ordered Sn0.5Ge0.5O2(100) surface in P-42_1m, 6.9 Å thin film by RPBE → conduction band minimum below the vacuum level 5.95 eV
ordered Sn0.5Ge0.5 in Cm, substitutional phosphorus on the germanium site (P_{Ge}) (site 1 of 5), 1-in-15 replacement by PBE (remark: doubtful: it includes the strain energy of another functional's geometry) → substitution energy E_sub 0.44 eV
epsilon-Ag3Sn(100) surface, 7.3 Å thin film by PBE → electronic DOS in a window of about ±0.2 eV centered on the Fermi energy 0.324 states/eV per atom
ε-MoO3, substitutional nitrogen on the oxygen site (N_{O}) (2-fold site), doped with 4.17% nitrogen by rev-vdW-DF2 → calculated largest energy gap near the Fermi level 0.973 eV, calculated HOMO-LUMO gap 0.456 eV [experimental value: undoped MoO3 (Pnma): band gap 2.9 eV]
CNTi2(001) surface in Pmmn, 6.0 Å thin film by r2SCAN → electronic DOS in a window of about ±0.2 eV centered on the Fermi energy 0.589 states/eV per atom
LaPO4 in I41/amd, Cl substituting for O, 1 in 24 by PBE → net spin magnetic moment per cell 1 μB, maximum spin magnetic moment on a single atom 0.121 μB
ZnZrI6 in R3 by PBE+D3(BJ) → lattice parameter along the a axis 7.076 Å, lattice parameter c 20.08 Å
Cl6FeSc in R3, two-dimensional crystal, 2-layer-thick film by rev-vdW-DF2 → total magnetic moment per atom 0.62 μB per atom